Computed values

AM05 predicts that Cu2Al3 in I4/mmm has a density of states within about 0.2 eV of the Fermi level of 0.338 states/eV per atom.
BEEF-vdW predicts that CoPd3 in P4/nmm has a density of states within about 0.2 eV of the Fermi level of 1.363 states/eV per atom and a spin polarisation near the Fermi level of -36.38 %.
HSE12s predicts that Sr2MgGeN in P21/m (remark: doubtful) has a density of states within about 0.2 eV of the Fermi level of 0.423 states/eV per atom.
rMS-RPBEl predicts that orthorhombic FePdNi in Imm2 has a density of states within about 0.2 eV of the Fermi level of 0.615 states/eV per atom, a mean Fermi velocity of 4.300 10⁵ m/s, a spin polarisation near the Fermi level of -54.40 % and a largest spin moment on one atom of 3.065 μB.